Crystal  Space group  System  Functional  Remark  Result  observed
Ga3InP4  R3m, rhombohedral  Hg on the Ga site (HgGa) (site 3 of 3), under +3% of biaxial strain in the (0001) plane ({111} on the underlying cubic axes), 1 in 12  vdW-DF-C09  doubtful: it includes the strain energy of another functional's geometry  substitution energy 1.59 eV  -
Li2Sn5  P4/mbm  (100) surface, 15.3 Å film  PBEsol  -  electron work function 3.79 eV  -
WMoSe4  P-6m2, hexagonal  neutral W vacancy (VW), 24-atom cell  r²SCAN+rVV10  doubtful: the cell isn't fully relaxed  total magnetic moment per cell 0.515 μB; highest spin magnetic moment among all atomic sites 0.098 μB  -
In7As6Sb  R3m, rhombohedral  -  PET-OMat-S (machine-learned potential)  -  elastic stiffness coefficient c44 21.38 GPa  -
CdSnSeTe  R3m, rhombohedral  neutral Sn vacancy (VSn), 28-atom cell  PBEsol  -  average DOS within approximately ±0.4 eV of the Fermi level 0.263 states/eV per atom  -
orthorhombic BaF2  Pnma  (010) surface, 8.2 Å film  HSE06@PBE  -  calculated energy band gap 7.76 eV  bulk BaF2 (cubic fluorite, Fm-3m): band gap 11.0 eV
CuAgCl2  P3m1, trigonal  (11-20) face, 7.9 Å film  PBE+D3  doubtful: it includes the strain energy of another functional's geometry  surface energy σ 0.22 J/m^2  -
MgY2S4  I41/amd  Pb substituting for Y, 1 in 8  PET-OMat-S+D3(BJ) (machine-learned potential)  -  substitution energy 5.04 eV  -
SnPbSe2  R-3m, rhombohedral  (11-20) face, 8.5 Å film  PET-OMat-S (machine-learned potential)  -  surface energy σ 0.19 J/m^2  -
B20 CoSi  P2_13, cubic  (001) face, 8.8 Å film  PBEsol  -  avg. NN distance r_NN 2.294 Å; film thickness t from the outermost nuclear positions 7.308 Å; minimum distance between any two atoms 2.270 Å  -
PbPSe3  P21/c  S substituting for Se (site 1 of 3), 1 in 24  PBEsol  -  substitution energy -0.19 eV  -
Pb5SeTe4  I4/mmm, tetragonal  (110) face, 9.6 Å film  PBE  -  IP 4.19 eV  -
dhcp Cu  -  neutral lattice vacancy (VCu) (site 1 of 2), 36-atom cell, from the pure elements  EAM (force field)  -  defect formation energy 1.27 eV  -
AlAgSeTe  I2_12_12_1, orthorhombic  neutral Al-on-Te antisite defect (AlTe), 32-atom cell, from the pure elements  SevenNet-0 (machine-learned potential)  -  defect formation energy 2.13 eV  -
Al2Ta3Ti3C4  P3m1, trigonal  neutral C self-interstitial (C_i), 48-atom cell  PBEsol  -  average DOS within approximately ±0.4 eV of the Fermi level 0.346 states/eV per atom  -
TiHfSi2  Pmn2_1, orthorhombic  (100) face, 3.7 Å film  PBE  -  surface energy σ 1.92 J/m^2  -